Computed values

diffusion of Cu along the fcc Rh Σ5 (310)[001] symmetric tilt GB was studied in DFT (PBEsol) (remark: the same calculation in r2SCAN missed its lab check), where its segregation energy from its most stable site in bulk Rh (negative if bound) equals -0.21 eV.